Cu3Ge (copper germanide) [P-6m2], Fe_{Cu} (next to 12 Cu), doped with 8.33% iron; DFT-PBEsol; a-axis lattice constant: 2.685 Å; lattice constant c: 8.264 Å; mean distance between the dopant and its 12 nearest neighbours: 2.608 Å; relative change in volume per atom: 0.306 %